{"compound": "Al₂Ru₃Mo", "space_group": "P4/mmm", "system": "nickel replacing aluminum (Ni_{Al}), 1 in 8", "method": "DFT (PBEsol)", "density of states within about 0.4 eV of the Fermi energy [states/eV per atom]": 0.737}
{"compound": "BiIn₂Pt₉", "space_group": "P4/mmm", "method": "DFT (PBEsol)", "density of states within about 0.4 eV of the Fermi energy [states/eV per atom]": 0.496}
{"compound": "ZrMo2Se4Te2", "system": "neutral Mo vacancy (next to 3 Se and 3 Te) in a sheet, 27-atom cell", "method": "hybrid DFT (HSE06)", "density of states within about 0.4 eV of the Fermi energy [states/eV per atom]": 0.245}
{"compound": "Sn3HgMg4S6Te2", "space_group": "I4mm", "method": "DFT (r2SCAN)", "density of states within about 0.4 eV of the Fermi energy [states/eV per atom]": 0.110}
{"compound": "C11b AlCr₂", "system": "rhodium replacing chromium (Rh_{Cr}), 1 in 18", "method": "r²SCAN-L", "density of states within about 0.4 eV of the Fermi energy [states/eV per atom]": 0.711}
{"compound": "Hf₃Ge₂", "space_group": "P4/mbm", "system": "rhodium replacing germanium (Rh_{Ge}), 1 in 12", "method": "HSEsol", "density of states within about 0.4 eV of the Fermi energy [states/eV per atom]": 0.526}
{"compound": "MoNbS₂Se₂", "space_group": "Pm", "system": "neutral sulfur vacancy defect (Vac_{S}) (site 1 of 4), 24-atom cell", "method": "GFN1-xTB (tight binding)", "remark": "doubtful: it relaxed to a cell whose proportions differ from the given one's by over 8%", "density of states within about 0.4 eV of the Fermi energy [states/eV per atom]": 0.666}
{"compound": "CuRh₄Sr₂Sb₃", "space_group": "P4̄m2", "method": "vdW-DF3-opt1", "density of states within about 0.4 eV of the Fermi energy [states/eV per atom]": 0.660}
{"compound": "Pd₂Mg₄Sr", "space_group": "P4₂/mnm", "system": "neutral palladium vacancy defect (Vac_{Pd}), 28-atom cell", "method": "HISS", "density of states within about 0.4 eV of the Fermi energy [states/eV per atom]": 0.372}
{"compound": "Mo3Ge4Si2", "space_group": "C2/m", "system": "neutral Mo vacancy (next to 5 Ge and 5 Si), 27-atom cell", "method": "DFT (r2SCAN)", "density of states within about 0.4 eV of the Fermi energy [states/eV per atom]": 0.173}
{"compound": "Ga₄Au₃Ba₂Ge", "space_group": "C222", "system": "silicon replacing gallium (Si_{Ga}) (site 2 of 3), 1 in 12", "method": "DFT (PBEsol)", "density of states within about 0.4 eV of the Fermi energy [states/eV per atom]": 0.471}
{"compound": "Rh₃Ti₂Mg", "space_group": "P4/mmm", "method": "v2-sregTM", "density of states within about 0.4 eV of the Fermi energy [states/eV per atom]": 0.779}
{"compound": "AlCoIrTa", "space_group": "P4mm", "system": "niobium replacing tantalum (Nb_{Ta}), 1 in 8", "method": "DFT (r2SCAN)", "density of states within about 0.4 eV of the Fermi energy [states/eV per atom]": 0.582}
{"compound": "Al₄Zn₃Sr₂Si", "space_group": "P4̄m2", "system": "neutral aluminum vacancy defect (Vac_{Al}) (site 1 of 3), 30-atom cell", "method": "HISS", "density of states within about 0.4 eV of the Fermi energy [states/eV per atom]": 0.299}
{"compound": "Al₃Ti₁₀Sb₃", "space_group": "P6̄2m", "method": "DFT (r2SCAN)", "density of states within about 0.4 eV of the Fermi energy [states/eV per atom]": 0.778}
{"compound": "Al₂Ti₆P", "space_group": "P6̄2m", "system": "neutral aluminum-on-titanium antisite (Al_{Ti}) (14-fold site), 54-atom cell", "method": "DFT (PBEsol)", "density of states within about 0.4 eV of the Fermi energy [states/eV per atom]": 0.922}
{"compound": "Co5Ni2Al5", "space_group": "C2", "method": "DFT (r2SCAN)", "density of states within about 0.4 eV of the Fermi energy [states/eV per atom]": 0.731, "spin polarization ratio near the Fermi energy [%]": -55.21, "largest local spin magnetic moment μ_spin [Bohr magnetons]": 1.796}
{"compound": "Ni₃PdPt₄Ge₈", "space_group": "Cm", "method": "SOGGA", "density of states within about 0.4 eV of the Fermi energy [states/eV per atom]": 0.305}
{"compound": "Al₅Pd", "space_group": "I4/mcm", "system": "tin replacing aluminum (Sn_{Al}) (9-fold site), 1 in 40", "method": "hybrid DFT (HSE06)", "density of states within about 0.4 eV of the Fermi energy [states/eV per atom]": 0.209}
{"compound": "Cr₂Mo", "space_group": "Fd3̄m", "method": "LAK", "density of states within about 0.4 eV of the Fermi energy [states/eV per atom]": 1.180}
{"compound": "SnInNi₃Se₂", "space_group": "R3̄m", "method": "GAM", "density of states within about 0.4 eV of the Fermi energy [states/eV per atom]": 0.551}
{"compound": "Cu3AsS4", "space_group": "I-42m", "system": "Ag substituting for As, 1 in 4", "method": "DFT (PBEsol)", "density of states within about 0.4 eV of the Fermi energy [states/eV per atom]": 0.443}
{"compound": "Pd₅Ba₂B₄", "space_group": "C2/m", "method": "SOGGA", "density of states within about 0.4 eV of the Fermi energy [states/eV per atom]": 0.290}
{"compound": "AgPdY₂", "space_group": "Fm3̄m", "system": "gold replacing silver (Au_{Ag}), 1 in 8", "method": "DFT (r2SCAN)", "density of states within about 0.4 eV of the Fermi energy [states/eV per atom]": 0.642}